First-principles data

| Formula | Space group | System | Method | Remark | Result |
|---|---|---|---|---|---|
| sphalerite ZnSe | - | H–N complex (H$_{\mathrm{i}}$–N$_{\mathrm{Se}}$) | r²SCAN | - | binding energy (positive if they attract) (N_Se(-1) + H_i(+1) → N_Se–H_i(0)) 2.08 eV |
| BeO | - | In migration by the vacancy mechanism, wurtzite, on Be's site, paired with a vacancy of Be, charge -1 | HSE | this method missed its lab check | migration barrier (within the (0 0 1) plane) 2.12 eV |
| trigonal BaGe$_4$O$_9$ | P321 | Ba interstitial migration, ion charge: 2, path: the easiest | HSE06 on a learned potential's paths | - | migration barrier 1.00 eV |
| monoclinic HfO2 | P21/c | Al on Hf's site next to Sn on Hf's site | HSE | the host may rearrange around Al_Hf–Sn_Hf(+1) | net spin moment (charge +1) 2 μB |